With r2SCAN, we obtain for the Cd_In-P_In associate in cubic indium(III) phosphide (space group F-43m, #216) (C1 geometry, q = -1) an average distance between the defect P atom and 3 neighboring P atoms (64-site supercell, single k-point) of 2.255 Å and a net integrated spin magnetization of 0 μB.